Formula, Symmetry, Case, Theory, Remark, Substitution energy [eV]
IrSn, P-3m1, "W substituting for Sn, 1 in 18", LDA, doubtful: it includes the strain energy of another functional's geometry, 0.8
Y3Cu2Ga9, C2/m, "Ga-site Sn (SnGa) (6-fold site), sublattice concentration 1/18", SevenNet-0 (machine-learned potential), -, 0.3